Simulation summary

formula	system	method	E_vac − E_VBM [eV]
AlCl3	two-dimensional crystal	r²SCAN	8.31